Computed values

| Compound | Space group | Case | Method | Remark | Calculated band gap [eV] |
|---|---|---|---|---|---|
| ScPt2Hg | P4/mmm | - | HSE12s | - | 0.0 |
| Cr₂YSi₂ | No. 139 | +2% (001) biaxial strain | r2SCAN meta-GGA | - | 0.0 |
| AgLuO₂ | No. 194 | +2.25% shear deformation between [0001] and [11̄00] | DFT (PBEsol) | - | 2.2 |
| Bi₂MgK₂Rb₂ | No. 166 | lattice parameters set to Rb₂K₂CdBi₂ values | HSE06 hybrid DFT | - | 0.7 |
| YbLaSe₂S | No. 36 | +2.25% uniaxial strain parallel to [010] | TASK | 4f levels left out | 1.6 |
| MgErIr4 | F-43m | - | HSE06 hybrid DFT | - | 0.0 |
| Pd₈PtLi₃ | No. 166 | - | DFT (PBEsol) | - | 0.0 |
| Al₃PtY₄ | No. 25 | -1.5% (010) biaxial strain | DFT (PBEsol) | - | 0.0 |
| Ti₃SSe₂Te₃ | No. 156 | lattice parameters set to Hf₃SSe₂Te₃ values | HSE06 hybrid DFT | - | 0.0 |
| GaAl₂P₂As | No. 44 | - | DFT-LDA | - | 1.3 |
| AuCo₄ | No. 87 | nonmagnetic calculation | HSE06 hybrid DFT | - | 0.0 |
| ordered Ge₀.₂₅Sn₀.₇₅S₁.₇₅Te₀.₂₅ | No. 156 | lattice parameters set to HfSn₃S₇Te values | SOGGA | - | 0.0 |